PBEsol run on gallium aluminum oxide (GaAlO3) (Cm) finished: lattice parameter along the a axis = 12.05 angstrom, cell parameter along the b axis = 2.978 angstrom, length of lattice vector c = 5.715 angstrom
PBEsol run on niobium titanium carbide (NbTi3C4) (Pmmm), B incorporated on the C sublattice (B_C) (site 2 of 3), 25% B substitution finished: lattice parameter along the a axis = 3.089 angstrom, cell parameter along the b axis = 4.374 angstrom, length of lattice vector c = 6.198 angstrom, mean distance between the dopant and its 6 nearest neighbours = 2.210 angstrom, atomic volume change ΔΩ/Ω0 = 2.611 %
PBE run on barium zirconium niobium oxide (Ba2ZrNbO6) (Fm-3m), Sb incorporated on the Nb sublattice (Sb_Nb), on 1 of 4 sublattice sites finished: lattice parameter along the a axis = 8.444 angstrom, mean distance between the dopant and its 6 nearest neighbours = 2.222 angstrom, atomic volume change ΔΩ/Ω0 = 3.204 %
LDA run on AlGa3PAs3 (Pm) finished: lattice parameter along the a axis = 6.817 angstrom, cell parameter along the b axis = 3.935 angstrom, length of lattice vector c = 6.819 angstrom, density = 4.735 g/cm^3, mean nearest-neighbour distance = 2.390 angstrom, mean Al–neighbor distance (4 nearest neighbors) = 2.413 angstrom